First-principles data

At the SCAN level, Sn2Ge5Si (R3m, #160) (-3% biaxial strain in the (0001) plane, other dimensions held) shows a density of states N(E) averaged over approximately EF ± 0.2 eV of 0.187 states/eV per atom.
At the LAK level, TaNb2TiN4 (R3m, #160) (on the lattice of TaNb2VN4) shows a density of states N(E) averaged over approximately EF ± 0.2 eV of 0.423 states/eV per atom.
According to optB88-vdW, 3R-niobium(IV) selenide (R3m, #160) (-1.5% biaxial strain in the (0001) plane) has a density of states N(E) averaged over approximately EF ± 0.2 eV of 0.923 states/eV per atom, an average band velocity magnitude at EF of 2.325 10⁵ m/s, an energy relative to the unstrained structure of 5.528 meV per atom and a mean in-plane normal stress in the tension-positive convention of -2.776 GPa.
According to PBEsol, Bi2TeSe (R-3m, #166) has a density of states N(E) averaged over approximately EF ± 0.2 eV of 0.523 states/eV per atom.
At the PBE level, ZrNb3C4 (R-3m, #166) shows a density of states N(E) averaged over approximately EF ± 0.2 eV of 0.336 states/eV per atom.
According to PW91, HfCrCSi (R3m, #160) (at 6 GPa) has a density of states N(E) averaged over approximately EF ± 0.2 eV of 0.528 states/eV per atom and an average band velocity magnitude at EF of 2.346 10⁵ m/s.
According to PBE, NiSi2 (P4/mmm) has a density of states N(E) averaged over approximately EF ± 0.2 eV of 0.361 states/eV per atom and an average band velocity magnitude at EF of 6.491 10⁵ m/s.
At the PW91 level, CuZn (R-3m, #166) shows a density of states N(E) averaged over approximately EF ± 0.2 eV of 0.268 states/eV per atom.